Formula  Space group  System  Method  Remark  DOS within ~0.2 eV of EF [states/eV per atom]
In2GaTe2Se(11-20) slab  P3m1  slab thickness = 4.2 Å  DFT (PBEsol)  -  0.277
monoclinic Nb6C5(110) slab  C2/m  slab thickness = 9.0 Å  BLYP  -  0.511
SnP  I4mm  (110) surface, 13.5 Å film  DFT (LDA)  doubtful  0.420
CoNiAl2(110) slab  P4/mmm  slab thickness = 6.0 Å  DFT (PBEsol)  -  0.694
KHg2  Imma  (100) surface, 10.2 Å film  BLYP  -  0.484
VTiCN(11-20) slab  R3m  slab thickness = 5.8 Å  vdW-DF2  -  0.595
dhcp Al  P63/mmc  (10-10) surface, 7.4 Å film  DFT (PBE)  doubtful  0.496
CaNi2Si  P63/mmc  -  DFT (PBE)  -  0.561